DFT results

We ran PBE0@PBE on Rb2SnBrClI4 (I4mm) (with the lattice vectors of Cs2SnBrClI4) and found that its theoretical bandgap is 2.0 eV.
When BaNCSCl (P21/m) (uniaxial [010] strain of +3%, laterally clamped) is calculated with PBE, the strain energy is 2.401 meV atom⁻¹ and the uniaxial stress σ (positive in tension) is 1.170 GPa.